Compound  Space group  System  Theory  Remark  Result
B2 lithium auride  -  applied [001]–[110] shear of +1.2%  GGA-PBEsol  -  near-Fermi-level density of states (DOS, window half-width ≈ 0.2 eV) 0.245 states/eV per atom; ⟨vF⟩ 11.11 10⁵ m/s; strain energy Es 0.331 meV atom⁻¹; τ 0.606 GPa
RuAg₂  Fm3̄m  -  GGA-PBE  doubtful  near-Fermi-level density of states (DOS, window half-width ≈ 0.2 eV) 0.594 states/eV per atom; ⟨vF⟩ 2.353 10⁵ m/s; spin polarization near the Fermi level -59.67 %
Fe2IrNi5  I4/mmm  at 8 GPa  GGA-PBE  -  near-Fermi-level density of states (DOS, window half-width ≈ 0.2 eV) 0.897 states/eV per atom; spin polarization near the Fermi level -34.01 %; maximum atom-resolved spin moment 2.821 μ_B
titanium monosilicide (TiSi)  Cmmm  uniaxial strain ε = +1% along [010]  WC  -  near-Fermi-level density of states (DOS, window half-width ≈ 0.2 eV) 0.605 states/eV per atom
VFeCoGe  F4̄3m  -  SCAN  -  near-Fermi-level density of states (DOS, window half-width ≈ 0.2 eV) 0.269 states/eV per atom; ⟨vF⟩ 2.592 10⁵ m/s; spin polarization near the Fermi level 90.15 %; maximum atom-resolved spin moment 1.252 μ_B
TiNbCN  R3m  lattice fixed to that of CrNbCN  vdW-DF  -  near-Fermi-level density of states (DOS, window half-width ≈ 0.2 eV) 0.376 states/eV per atom
Hf₄ZrCN₄  Imm2  -1.6% (001) biaxial strain  GGA-PBEsol  -  near-Fermi-level density of states (DOS, window half-width ≈ 0.2 eV) 0.274 states/eV per atom; strain energy Es 11.15 meV atom⁻¹; mean in-plane stress (negative in compression) -9.605 GPa
Sn₃Ge₄C  P3m1  -  r2SCAN meta-GGA  doubtful  near-Fermi-level density of states (DOS, window half-width ≈ 0.2 eV) 0.081 states/eV per atom
NbMoS₄  R3m  uniaxial strain ε = +0.8% along [11̄00]  DFT-LDA  -  near-Fermi-level density of states (DOS, window half-width ≈ 0.2 eV) 0.411 states/eV per atom; strain energy Es 0.698 meV atom⁻¹; uniaxial normal stress (compression negative) 1.564 GPa
HfZr  P-6m2  +1.5% biaxial strain in the (0001) plane  DFT-LDA  -  near-Fermi-level density of states (DOS, window half-width ≈ 0.2 eV) 0.919 states/eV per atom
WVC₂  Pmm2  +2% (001) biaxial strain  revTPSS  -  near-Fermi-level density of states (DOS, window half-width ≈ 0.2 eV) 0.730 states/eV per atom; ⟨vF⟩ 3.083 10⁵ m/s
Ti₂Ag  I4/mmm  lattice fixed to that of Zr₂Ag  GGA-PBE  doubtful: the average over energy may be far from the value at the Fermi level itself, and can even change the other way  near-Fermi-level density of states (DOS, window half-width ≈ 0.2 eV) 0.699 states/eV per atom
PdCoSi₄  P4/mmm  +2.25% (001) biaxial strain  r2SCAN meta-GGA  -  near-Fermi-level density of states (DOS, window half-width ≈ 0.2 eV) 0.196 states/eV per atom; strain energy Es 5.940 meV atom⁻¹; mean in-plane stress (negative in compression) 2.877 GPa
GdO₂  Fm3̄m  at 4 GPa  rSCAN  -  near-Fermi-level density of states (DOS, window half-width ≈ 0.2 eV) 0.721 states/eV per atom; ⟨vF⟩ 2.586 10⁵ m/s; spin polarization near the Fermi level 100 %; maximum atom-resolved spin moment 6.676 μ_B
FeMn₂CSn  P4/mmm  at 4 GPa  r2SCAN meta-GGA  -  near-Fermi-level density of states (DOS, window half-width ≈ 0.2 eV) 0.696 states/eV per atom; spin polarization near the Fermi level -19.00 %; maximum atom-resolved spin moment 3.362 μ_B
Sr2HfRuO6  P4/mmm  -  GGA-PBE  -  near-Fermi-level density of states (DOS, window half-width ≈ 0.2 eV) 0.468 states/eV per atom; maximum atom-resolved spin moment 0.000 μ_B